crystal & symmetry & system & theory & remark & E$_{form}$ [eV per atom] & experiment \\
\hline
GeSiN$_{2}$O & Cc & - & r²SCAN & - & -1.24 & - \\
Nb2WCN2 & P3m1 & - & MACE-MPA-0 (machine-learned potential) & - & -0.58 & - \\
Hf$_{3}$Zr$_{5}$N$_{8}$ & P-6m2 & P-6m2 order with 12% unlike pairs & PBEsol & doubtful: it includes the strain energy of another functional's geometry & -2.13 & - \\
Sc$_{3}$GaAl$_{2}$N$_{6}$ & Cm & - & r²SCAN & - & -1.54 & - \\
Cu$_{3}$Zn$_{2}$Al$_{5}$ & Cm & - & PBEsol & - & -0.08 & - \\
BaPbF$_{2}$Br$_{2}$ & R-3m & - & SevenNet-0 (machine-learned potential) & - & -2.17 & - \\
Mg$_{3}$SeTe$_{2}$ & P-6m2 & - & PBE & - & -0.86 & - \\
Ba$_{4}$Se$_{3}$S & Pm-3m & - & MACE-MPA-0 (machine-learned potential) & - & -2.05 & - \\
V13Ni3 & P4/mmm & - & LDA & doubtful: it includes the strain energy of another functional's geometry & -0.07 & - \\
Y2GeSiO7 & Cm & - & rSCAN & doubtful: it includes the strain energy of another functional's geometry & -3.16 & - \\
TiNiAl$_{2}$ & I4/mmm & - & PBEsol & doubtful & -0.32 & - \\
TaSiC$_{2}$ & P3m1 & - & PET-OMat-S (machine-learned potential) & - & 0.02 & - \\
Re3Si & Pm-3n & - & r²SCAN & - & 0.22 & Re3Si (phase not stated): formation enthalpy -51.7 kJ/mol (298 K) \\
Zn$_{2}$SSe & P6$_{3}$mc & - & PBEsol & - & -0.73 & - \\
BaPbIrO$_{4}$ & I4mm & - & r²SCAN & doubtful: it includes the strain energy of another functional's geometry & -1.55 & - \\
GeHfO$_{4}$ & F-43m & - & r²SCAN & doubtful: it includes the strain energy of another functional's geometry & -2.64 & - \\